First-principles data

Q: What does LDA give for the (10-10) facet of NbSiC₂ [P6₃mc, hexagonal] (8.2 Å film)?
A: The mean distance to the nearest neighbour is 1.894 Å, the distance between the film's outermost nuclei is 7.690 Å and the shortest distance between two atoms is 1.788 Å.